Calculated properties

monoclinic CdSbP (No. 5) by HSE06 -> calculated minimum direct band gap 1.306 eV, direction-averaged hole mass m_h (harmonic mean) 0.179 m0
Mo2IrRh (P4/mmm), +1.6% biaxial strain in the (001) plane by optB88-vdW -> calculated bandgap energy 0.00 eV